AgCuZrTe₃ (C2/m)
functional: r2SCAN+rVV10
energy above the ground-state hull: 0.0 meV/atom
cohesive energy: 4.05 eV per atom
density: 6.73 g/cm^3
ΔH_f (incl. SOC): -0.581 eV per atom

Ca₂LaPaSe₆ (R3)
functional: r2SCAN+rVV10 shifted to the HSE06 gap
refractive index in the long-wavelength limit: 2.42
high-frequency dielectric constant ε_∞: 5.87
real refractive index (589 nm): 2.62
Δn (long-wavelength limit): 0.009
birefringence at a wavelength of 589 nm: 0.019
ν_d: 8.0

ZrTi₂O₆ (P1)
functional: r2SCAN
energy above the ground-state hull: 32 meV/atom
cohesive energy: 7.00 eV per atom
density: 4.79 g/cm^3
expt.: ZrTi2O6 (srilankite, Pbcn): density 4.77 g/cm³

CsScP₂Se₄S₃ (C2)
functional: r2SCAN+rVV10
mean energy of the filled selenium 4p states measured from the valence band edge: -1.82 eV
n(S 3p) per atom summed over filled states: 4.6
mean energy of the filled sulfur 3p states measured from the valence band edge: -2.61 eV

Pd3CuTe (P21/m)
functional: r2SCAN
Im ε_inter at ħω = 0.5 eV: 74
Im ε_inter at ħω = 0.75 eV: 45
Im ε_inter at ħω = 1 eV: 38
Im ε_inter at ħω = 1.25 eV: 31
Im ε_inter at ħω = 1.5 eV: 24
Im ε_inter at ħω = 2 eV: 16

ZrZnIn (P63/mmc)
functional: r2SCAN
average volume per atom: 19 Å3/atom

PdCuAg (Cmcm)
functional: r2SCAN
mean imaginary part of the interband dielectric function from 800 to 2500 nm: 22

RbLiHgSe₂ (I4̄m2)
functional: r2SCAN+rVV10 shifted to the HSE06 gap
refractive index in the long-wavelength limit: 2.44
high-frequency dielectric constant ε_∞: 5.96
real refractive index (589 nm): 2.74
Δn (long-wavelength limit): 0.021
birefringence at a wavelength of 589 nm: 0.062
optical absorption edge at 1 μm⁻¹ (direct transitions only): 1.66 eV

YbAtF (P4/nmm)
functional: HSE06
calculated VBM–CBM gap: 2.6 eV

Tl₃Ac₂PuSe₆ (C2/m)
functional: r2SCAN+rVV10
E_f: -1.6 eV per atom

Sc₃Mn₂Si₃ (Cmcm)
functional: r2SCAN
plasma frequency: 1.82 eV
rms Fermi velocity ⟨v_F²⟩^(1/2): 1.85 ×10⁵ m/s
resistivity–mean free path product (ρλ): 29.8 ×10⁻¹⁶ Ω m²
min. plasma freq.: 1.59 eV
maximum Drude plasma frequency: 2.01 eV
ρλ product along the best axis: 23.8 ×10⁻¹⁶ Ω m²

LiAc₄RhO₈ (Cmmm)
functional: r2SCAN
average volume per atom: 16 Å3/atom

Cs₂HgCl (Cmcm)
functional: r2SCAN+rVV10
Im ε_inter at ħω = 3 eV: 0.90
Im ε_inter at ħω = 5 eV: 1.2

Fe5Co2 (I4/mmm)
functional: r2SCAN
color coordinate L*: 78
CIELAB a*: 1
b*: 2
CIELAB chroma C*: 2

MnRh₁₄Cu (P4/mmm)
functional: r2SCAN
average volume per atom: 14 Å3/atom

Tl₃ScSb₂Te₆ (C2/m)
functional: r2SCAN+rVV10
average volume per atom: 33 Å3/atom

AgCuO₂ (P2/m)
functional: r2SCAN+U
magnetic moment per atom: 0.0 μB per atom

LaPt₂Ga₂ (I4/mmm)
functional: r2SCAN
optical reflectivity R at 450 nm: 39 %
optical reflectivity R at 550 nm: 44 %
optical reflectivity R at 633 nm: 57 %
optical reflectivity R at 650 nm: 58 %

Bi₃Te₂S₂ (C2/m)
functional: r2SCAN+rVV10
E_f: -0.2 eV per atom

Mg2PdZn (Cmcm)
functional: r2SCAN
average Mg Bader charge: 1.52 e
average Pd Bader charge: -2.50 e
average Zn Bader charge: -0.54 e

Ca₃AuAl₃Sn₂ (P6̄2m), 119Sn Mössbauer parameters
functional: r2SCAN
chemical isomer shift of tin relative to SnO₂ or CaSnO₃: 1.88 mm/s
Sn Mössbauer ΔE_Q: 1.84 mm/s
EFG V_zz (Sn): -22.2 ×10²¹ V/m²
η of the EFG at Sn: 0.00

potassium hexahydridoplatinate (Fm3̄m)
functional: r2SCAN
electron effective mass m*: 0.58 mₑ

CaTi₄O₈ (C2/m)
functional: r2SCAN+U
hole effective mass along b: 1.7 mₑ
effective mass of holes in a direction inclined at 2° to [101̄]: 2.6 mₑ
effective mass of holes at 20° to the ab-plane normal: 8.7 mₑ

HfTi₂N (Cmmm)
functional: r2SCAN
remark: metallic, and in good metals electrons carry most of the heat
electronic contribution to the thermal conductivity at 300 K (Wiedemann–Franz law): 35 W/(m K)
K/G: 1.54
v_l: 6.03 km/s
shear sound velocity: 3.55 km/s
average sound velocity: 3.94 km/s
characteristic Debye temperature Θ: 477 K
theoretical minimum κ_L: 1.2 W/(m K)